According to r²SCAN, zirconium silicon telluride (P4/nmm) has a formation energy from the elements of -0.90 eV atom⁻¹.